Compound, Symmetry, Theory, GaLuO₃–InLuO₃ mixing energy (Cmcm endmembers as reference) [meV/atom]
InGaLu₂O₆, "C2/m, #12", hybrid DFT (HSE06), 12.29